Computed values

According to PBEsol, tin interfacial diffusion at the coincidence-lattice interface of Cu(111) against Ru(0001) (matched at 13:12 surface cells, rotated by 16.1°, Ru strained by -2.7% and -2.7%) (remark: the same calculation in r2SCAN missed its lab check; an idealized interface) has an E_seg relative to the most stable bulk Cu site (negative = bound) of -0.43 eV.

According to HSE06, Tc on Zr's site in monoclinic ZrO2 [P21/c] (charge +2, spin 1/2, about C1 symmetry, nucleus: Zr with 7 O at 2.04 to 2.27 Å, 3.44 Å from the atom with the most spin) has a site spin magnetisation (Voronoi-cell integration) of 0.005 electrons, a net s-electron spin within the atom's projector augmented-wave sphere of 0.002 electrons, a site-projected net spin of p character (PAW sphere) of 0.001 electrons and a d contribution to the site's PAW-sphere spin magnetisation of 0.003 electrons.

According to LDA on r2SCAN+rVV10 geometries, a free-standing HfO2 slab (parent phase: polar orthorhombic Pca21, orientation: (101), cation layers: 8) (polar axis c, with 1 NH3 taken up on each face per 36 Å² cell) (remark: not checked against measurements; includes the effect of the field from its faces' net charge; the bare film is only metastable; it may have no barrier to the lower form; only metastable) has an adsorption energy per NH3 relative to the bare film (negative if favorable) of -1.995 eV.

At the HISS level, a Si dangling bond (backed by three Si, a centre of the Pb family) near the interface of SiO2 on Si(001) (0.9 Å into the Si from interface 1, total charge 0, reaction: Si• + H2 → Si-H + H) (remark: one path at one site in one model; the released atom ends up bonded, not free; the same calculation in HSE06 missed its lab check) shows an Ea (forward) of 0.66 eV.

According to r2SCAN molecular dynamics, the recoil ejection of O from the surface of pristine Al(111) after an uptake of 7.3 O atoms nm⁻² (kick along the outward normal to the O atom, which has 3 O-Al bonds to the surface and is outermost, 0.83 nm² cell at 0 K, one trajectory after a recoil of 10.56 eV) has an O restoring force (t = 4.87 fs) of 4.60 eV/Å, an O restoring force (t = 10.37 fs) of 5.59 eV/Å, an O restoring force (t = 15.98 fs) of 3.84 eV/Å, an O restoring force (t = 24.37 fs) of 1.83 eV/Å, an O restoring force (t = 34.43 fs) of 1.16 eV/Å and an O restoring force (t = 44.12 fs) of 0.81 eV/Å.

At the ωB97M-V//r2SCAN+rVV10 level, the etch step (*N)2(*NH)Si(NH2) + HF(g) + NH3(g) → (*N)(*NH)SiF(NH2) + *NH + NH3(g) (HF breaking the Si-N back bond (to *N), with NH3 as the proton's relay) on β-Si3N4(0001) with 6.0 NH2 and 6.0 NH per nm² (1.50 nm² cell) (remark: r2SCAN+rVV10 missed its lab check on barriers) shows an activation energy of the reverse reaction, measured from an intermediate of 0.34 eV.

According to PBEsol at r2SCAN's lattice, a complex of a Na substitutional on Zn and a S substitutional on O (Na_Zn–S_O) in zincite (ZnO) (charge +1, C1 symmetry, local vibrational mode: the 2nd highest of 3 found about its light atoms, in a phonon gap) (remark: its lab check passed, but had no case like this) has a harmonic vibrational frequency of 311 1/cm.

At the HSE06 level, an O vacancy with added 2 H near the interface of HfO2 on Ge(001) (0.4 Å into the amorphous HfO2 from interface 1, the upper (001) face of Ge against HfO2) (remark: one site in one model; its rebonding leaves an atom further out short of a bond) shows a total spin magnetisation in charge state -1 of 1 μB and a largest atomic Hirshfeld spin population, on Ge, charge state -1 of 0.20 μB.

According to PBEsol ΔSCF on r2SCAN+rVV10 geometries, an N atom (bonded to H, N and C, and to Cu of the surface) of intact adsorbed tBuNHNH2 on bare Cu(111) surface (coverage 1.14 per nm²) (remark: its lab check passed, but had no case like this) has a N 1s core-level binding energy (CLBE, Fermi-level reference, aligned to one measured peak) of 400.57 eV.

At the harmonic transition-state theory on r2SCAN+rVV10//rev-vdW-DF2 level, the reaction CH2C(O)CCHC* + O* → CHC(O)CCHC* + OH* on the Ir(100) surface (remark: the same calculation in rev-vdW-DF2 missed its lab check on barriers; a lower path, on which other bonds change too, may exist) shows a log10 k_fwd (s⁻¹ per site, unit coverages) at 200 °C of 1.5, a log10 k_fwd (s⁻¹ per site, unit coverages) at 300 °C of 3.6, a log10 k_fwd (s⁻¹ per site, unit coverages) at 400 °C of 5.1 and a log10 of the backward rate constant in site⁻¹ s⁻¹ at 300 °C and unit coverages of -0.8.

At the r2SCAN level, He interstitial at the 30° Shockley partial dislocation in Si [Fd-3m, No. 227] (Burgers vector 1/6⟨112⟩, line along ⟨110⟩, glide plane (111), core structure: glide set, with its core atoms paired along the line, one defect per 15.4 Å of line) (remark: this method missed its lab check) shows a binding energy to the dislocation in charge state 0 (positive = attractive) of 0.71 eV.

At the r2SCAN+rVV10//rev-vdW-DF2 level, Ru(acac)3* → Ru(acac)2* + acac* on O-precovered Ru(0001) (5.0 O/nm²) (1.59 nm² cell, acac: acetylacetonate) (remark: the same calculation in rev-vdW-DF2 missed its lab check on clean surfaces' barriers; the barrier may be far too high, as the path may not begin at the reactant's lowest pose; DFT didn't follow the whole path) shows an intrinsic activation energy of the surface step, from the adsorbed reactant of 1.42 eV.

According to BEEF-vdW on rev-vdW-DF2 geometries, an ordered monolayer of the amine C18H39N (R-NH2 → RNH2*, R = octadecyl) on bare ZrN(100) (3.82 molecules per nm², 2 per cell) (remark: not checked against measurements) has a reaction energy per molecule relative to the uncoated surface and gas-phase molecules (negative = favorable) of -1.80 eV and a substrate work function before coating of 2.71 eV.

According to B2GP-PLYP-D3(BJ)//ωB97X-D3(BJ), the gas-phase ion-pair formation e⁻ + P(SiMe3)Cl2 → PCl2⁻ + SiMe3⁺ + e⁻ (remark: not checked against measurements) has a reaction threshold energy from thermochemistry at 0 K of 7.53 eV.

According to r2SCAN+rVV10, a surface O atom (bonded to Ga, and to Si of the adsorbate; 0.5 Å above the adsorbate-free surface's top heavy atom) beside reacted Si2Cl6 (split into Cl4Si2 (on O) and 2 × Cl (on Ga)) on bare β-Ga2O3(010) (coverage 0.73 per nm²) (remark: the surface is metastable, as it has a lower form; other products may be lower) has an O-Ga bond distance of 1.85 Å and a surface–adsorbate O–Si bond length of 1.64 Å.

According to r2SCAN on r2SCAN+rVV10 geometries, a C atom (in C5H16NSi, which has no bond to the surface; bonded to 3 H and Si; one of 3 alike) of reacted SiMe3(NMe2) (turned into C5H16NSi (with H from the slab, with no bond to the surface)) on Ta2O5 (amorphous, 4.7 surface OH per nm²) (coverage 0.79 per nm²) (remark: one small patch, and a learned potential made the glass; the surface is metastable, as it has a lower form; other products may be lower) has a ground-state q_Bader(C) of -0.81 e, a C Bader charge (core-hole state, incl. hole charge) of -1.43 e, an extra electrons in the adsorbate's Bader volumes with the core hole relative to the ground state (overestimate of charge transfer) of 0.06 and a max–min spread in initial-state C 1s chemical shifts among like atoms of 0.48 eV.